First-principles data

VMoN2 [P312] by HSE06 => energy of formation -0.75 eV per atom